Simulation summary

According to r2SCAN+rVV10, the cubic Mg<sub>2</sub>Ge (111)/monoclinic NdS<sub>2</sub> (011) interface has an ideal work of separation of 1.02 J m-2, a shortest film–substrate distance of 2.49 Å and a dipole potential step across the interface of 0.04 eV.
According to r2SCAN+rVV10 with dielectric-dependent hybrid r2SCAN band edges, a film of tetragonal AlGaAs<sub>2</sub> (100) [zincblende (110)] on tetragonal InGaP<sub>2</sub> (100) [zincblende (110)] (remark: not checked against measurements) has a VBM of AlGaAs<sub>2</sub> relative to InGaP<sub>2</sub> of 0.09 eV and a CBM of AlGaAs<sub>2</sub> relative to InGaP<sub>2</sub> of 0.04 eV.